Calculated properties

Within RPBE, RuAl (CsCl structure) Σ3 (111)[1-10] STGB containing W substituted for Al (solute coverage of 1.62 nm⁻²) (remark: not checked against measurements; the solute's site lies off the boundary plane) is found to have a lowest segregation energy relative to the same kind of site in bulk RuAl (negative if bound) of 0.60 eV.